Calculated properties

HfO2 in the polar orthorhombic Pca2_1 structure with Mg replacing 3.12% of the cations and O vacancies on 1.56% (compensating) and 1.56% (uncompensated) of the O sites, σ = 0, Hf31MgO62 SQS (one configuration), homogeneous P reversal through Pbcm, O anions traversing the metal planes by r²SCAN+rVV10 => anion switching displacement relative to the cations (mean) 0.703 Å, path-averaged dynamical charge of the anion -2.02 e
bimolecular gas-phase abstraction step OH + Si(OCH3)4 → H2O + Si(OCH2)(OCH3)3 by ωB97X-D3(BJ) => ΔS_rxn at 298 K and 1 bar 20.9 J/(mol K), ZPE correction to ΔH_rxn -4.2 kJ/mol
third intermediate in the aqueous cleavage of the Si-O bond of SiF3-OGa(OH)2(H2O) (a cluster model of a silicate of Ga) by OH⁻, 3 further explicit waters, etchant at 1 mol/L, associative path; at this point: adduct by B3LYP-D4/C-PCM => Si-O bond distance (bond to the leaving group) 1.704 Å
Ge(110):H (1 H per top Ge), etch step (*Ge)(*GeH)2Ge• + COF2(g) → (*Ge)(*GeH)2GeF + COF(g) (the dangling bond taking F from COF2), simulation cell of 1.36 nm² by transition-state theory on rev-vdW-DF2//r²SCAN+rVV10 (remark: r2SCAN+rVV10 missed its lab check on barriers; semilocal DFT tends to lower or remove radicals' barriers) => log10 of the elementary-step rate per free surface site in s⁻¹ from the gas at p = 1 Torr and T = 25 °C -12.5, log10 of the elementary-step rate per free surface site in s⁻¹ from the gas at p = 1 Torr and T = 250 °C -5.8, log10 of the elementary-step rate per free surface site in s⁻¹ from the gas at p = 1 Torr and T = 600 °C -2.0, log10 of the elementary-step rate constant in s⁻¹ from the adsorbed state at T = 25 °C -4.4, log10 of the elementary-step rate constant in s⁻¹ from the adsorbed state at T = 250 °C 3.0
α-cristobalite SiO2(101) surface with 4.9 single silanol groups per nm², band of the bend of OH bonded to Si (the highest in wavenumber of 3 such; one mode per cell) at the reacting site after the step O-H* + RuCpEt(CO)2 → O-Ru(C5H5)(CO)2* + C2H6, in-plane cell area of 1.6 nm² by PBEsol (remark: such values missed their lab check in r2SCAN+rVV10; the product may have lower forms) => harm. freq. 1099 cm^-1
surface reaction HCOOH_ads → COOH_ads + H_ads on Ir(111) with 3.9 × 10¹⁴ cm⁻² of preadsorbed CO, in-plane cell area 1.03 nm² by rev-vdW-DF2 (remark: not checked against measurements) => reaction energy E_rxn, non-interacting separate adsorbates -0.47 eV
clean 4H-SiC(11-20) surface, C atom (bonded to 2 C and N, and to C of the surface) of intact adsorbed aniline, 0.93 nm⁻² coverage by r²SCAN ΔSCF on r²SCAN+rVV10 geometries => C 1s core-level binding energy (CLBE, from the surface's pre-adsorption vacuum level, aligned to one measured peak) 292.01 eV, C 1s core-level shift with respect to the substrate line 4.20 eV, C 1s core-level shift excluding final-state screening, relative to the same line of the substrate 3.49 eV, final-state component of the C 1s CLS (referenced to the substrate line) 0.71 eV
β-Si3N4(0001) with 6.0 × 10¹⁴ NH2/cm² and 6.0 × 10¹⁴ NH/cm², etch step (*N)2(*NH)Si(OH) + H2O(g) + NH3(g) → (*N)(*NH)Si(OH)2 + *NH + NH3(g) (H2O breaking the Si-N back bond (to *N), with NH3 as the proton's relay), simulation cell of 1.50 nm² by transition-state theory on RPBE//r²SCAN+rVV10 (remark: r2SCAN+rVV10 missed its lab check on barriers; this method's largest rise lies between other states) => log10 of the elementary-step rate constant in s⁻¹ from the adsorbed state at T = 25 °C -32.7, log10 of the elementary-step rate constant in s⁻¹ from the adsorbed state at T = 250 °C -13.7
initially adsorbate-free Cu(111) slab with F added at an areal density of 9.1 nm⁻², recoil ejection of F from the surface, F recoil perpendicular to and away from the surface, outermost site, 3 F–Cu surface bonds, cell area 0.66 nm², 0 K by r²SCAN molecular dynamics (remark: this method missed its lab check on differences between elements' cohesive energies) => threshold energy for recoil ejection 3.97 eV, ratio of threshold recoil energy to frozen-atom removal energy 1.05
Ni at the Rh/TaN coincidence phase boundary, (111) plane of Rh against the N-terminated (0001) plane of WC-type TaN, one solute per 1.00 nm² of interface, lattice-matched at 16:13 surface cells with a 13.9° twist, mismatch strain of 1.5% and 1.5% taken up by TaN by PBEsol (remark: not checked against measurements; an idealized interface, with no sites tried inside the TaN) => segregation energy at the preferred site with respect to the substitutional position in bulk Rh (negative = exothermic) -0.43 eV
Re adatom on bare AlN(10-10), no chemical reaction with the support by HSE06+D3(BJ)//r²SCAN+rVV10 (remark: the same calculation in r2SCAN+rVV10 missed its lab check) => adatom binding energy E_b, free-atom reference (positive = bound) 2.59 eV
bare Ni(111), ordered monolayer of the carboxylic acid C3H6O2 (R-COOH → RCOO* + ½ H2, R = ethyl), 4.81 molecules per nm², 1 per cell by optB88-vdW on rev-vdW-DF2 geometries (remark: not checked against measurements; noisy by about 0.05 eV) => substrate workfunction (WF) before SAM deposition 5.38 eV
anatase-type TiO2 containing 2 interstitial H and 1 Ti-site Zn for every 16 formula units, most stable of the configurations tested, unstressed P1 structure, axes as in ideal anatase with a ≤ b, single-domain constant-strain values at 0 K by LDA (remark: the same calculation in r2SCAN+rVV10 missed its lab check) => relative permittivity ε_r in the b direction from the D–E chord between ±1 MV/cm 49.5, induced polarization along b at 1 MV/cm (stiffer sense) 4.24 μC cm⁻², energy storage density at 1 MV/cm along b, in the stiffer direction 2.10 J/cm³, field-induced polarization at 1 MV/cm along b in the softer sense 4.35 μC cm⁻², energy storage density at 1 MV/cm along b, in the softer direction 2.18 J/cm³
hydroxylated monoclinic HfO2(001) slab carrying 7.6 bridging OH groups per square nanometer, band of the bend of OH bonded to two Hf and Mo (the lower in wavenumber of 2 such; one mode per cell) at the reacting site after the step O-H* + MoO2Cl2 → O-MoO2Cl* + HCl, in-plane cell area of 1.1 nm² by r²SCAN+rVV10 (remark: not checked against measurements; the product may have lower forms; less sure, as it couples to atoms that were held) => integrated IR absorption intensity per cell, polarised along the surface normal 11 km/mol
SiH2I adsorbed on Si-terminated NbSi2(10-12) precovered with 6.5 Br per nm², in-plane cell area 1.53 nm² by rev-vdW-DF2 (remark: the surface itself rearranges; the layer rearranges into a higher form than its reference, and a lower one may exist) => net QTAIM charge on the adsorbate 0.03 e, adsorption-induced work function change 0.21 eV, upper end of the adsorbate's harmonic vibrational spectrum 2180 cm^-1
HfZrO4 [Pc], Al on Hf's site next to Si on Hf's site, polar orthorhombic phase, Hf and Zr in alternate (001) planes, charge -1 by r2SCAN => Bader charge on a single O atom at 4.4 Å from the defect centre -1.28 e, Bader charge on a single O atom at 4.8 Å from the defect centre -1.26 e, Bader charge on a single Hf atom at 5.9 Å from the defect centre 2.65 e